DFT results

compound; symmetry; system; theory; remark; computed bandgap energy [eV]
Ba₂BN₂Br; R-3m, rhombohedral; same cell size and shape as Ba₂BN₂Cl; r²SCAN; -; 2.68
MgCd₄S₂Se₃; R3m, rhombohedral; -; r²SCAN; -; 1.27
MgAlGaO4; Imma; -; HSE06; -; 5.30
K2MgSnS4; I-42m; -; LDA; -; 2.35
InBr₂I; P6₃/mmc, hexagonal; -; DD-RSH-CAM+SOC; -; 2.58
Rh₂NiInB (rhodium nickel indium boride); P4/mmm, tetragonal; -; HSE06; -; 0.00
K₂AlH₅ (potassium aluminum hydride); P4/mmm, tetragonal; -; HSE06; -; 3.29
YCuOTe; P4/nmm, tetragonal; -; HSE06; -; 2.19
Ti₂PdB₂ (titanium palladium boride); Cmmm, orthorhombic; -; LDA (VWN); -; 0.00
Ge₂Si; I-4m2, tetragonal; +4.5% shear, axes [001] and [110]; vdW-DF-cx; doubtful: the gap is so narrow that the bands may be crossed or inverted; 0.12
Ca3Ga3Si2TaO14; P321; -; PBE0; -; 6.63
H₄PbNCl₃; R3, rhombohedral; +2.25% shear, axes [1-100] and [0001]; HSE06; -; 3.50
V₂Ni₅Pd intermetallic; I4/mmm, tetragonal; -; r²SCAN; -; 0.00
B₂AsP; P-4m2, tetragonal; superlattice with 1/1 periodicity; HSE06; -; 1.91
MgNi₂Al intermetallic; P4/mmm, tetragonal; [110] axis strained uniaxially by +0.75%; r2SCAN+rVV10; -; 0.00
GeSi5C6; P-4m2; on the lattice of SnSi5C6; HSE06; -; 2.21